DFT results

[DFT-r2SCAN] orthorhombic NbW6Mo5 in Immm, No. 71, neutral interstitial H atom (H_{i}), supercell size: 24 atoms: max. displacement of host atoms = 0.073 Å
[r2SCAN+D3(BJ)] Sn4GeSe10 in P-3m1, neutral Li interstitial, 45-atom cell: max. displacement of host atoms = 0.177 Å
[DFT-r2SCAN] monoclinic Rh3PtGa2 in P2/m, No. 10, neutral interstitial O atom (O_{i}), supercell size: 24 atoms: max. displacement of host atoms = 0.296 Å
[DFT-r2SCAN] Au5Cu in P-62m, neutral O interstitial, 36-atom cell: max. displacement of host atoms = 0.453 Å
[DFT-r2SCAN] ScCu2O4 in I41/a, neutral O vacancy, 28-atom cell: max. displacement of host atoms = 0.260 Å
[rVV10] trigonal In8Te4Se3S in P3m1, No. 156, neutral S self-interstitial (S_{i}), supercell size: 48 atoms: max. displacement of host atoms = 0.825 Å
[r2SCAN+rVV10] monoclinic Pb4S3Te in Pm, No. 6, neutral Te self-interstitial (Te_{i}), supercell size: 32 atoms: max. displacement of host atoms = 1.820 Å
[DFT-r2SCAN] cubic Cu6SnO8 in Fm-3m, No. 225, neutral Cu self-interstitial (Cu_{i}), supercell size: 30 atoms: max. displacement of host atoms = 0.065 Å
[DFT-r2SCAN] monoclinic Sc4CoSb in C2/c, No. 15, neutral missing Sc atom (v_{Sc}) (12-fold site), supercell size: 24 atoms: max. displacement of host atoms = 0.244 Å
[DFT-r2SCAN] orthorhombic Ir2AuZn3 in Cmmm, No. 65, neutral Zn-on-Ir antisite defect (Zn_{Ir}), supercell size: 24 atoms: max. displacement of host atoms = 0.092 Å
[DFT-r2SCAN] orthorhombic Mn5Co6Si in Immm, No. 71, neutral interstitial O atom (O_{i}), supercell size: 24 atoms: max. displacement of host atoms = 0.328 Å
[DFT-PBEsol] La7YCo3 in P3, neutral Y-on-La antisite (site 3 of 3), 33-atom cell: max. displacement of host atoms = 0.073 Å
[DFT-r2SCAN] hexagonal vanadium monosulfide in P-6m2, No. 187, neutral interstitial B atom (B_{i}), supercell size: 36 atoms: max. displacement of host atoms = 0.137 Å
[DFT-r2SCAN] trigonal Li2BaCaP2 in P-3m1, No. 164, neutral interstitial Ar atom (Ar_{i}), supercell size: 54 atoms: max. displacement of host atoms = 0.374 Å
[DFT-r2SCAN] tetragonal BeZnTe2 in P-4m2, No. 115, neutral interstitial H atom (H_{i}), supercell size: 32 atoms: max. displacement of host atoms = 0.575 Å
[DFT-r2SCAN] monoclinic Ga2Al2BAs5 in Cm, No. 8, neutral B self-interstitial (B_{i}), supercell size: 30 atoms: max. displacement of host atoms = 0.755 Å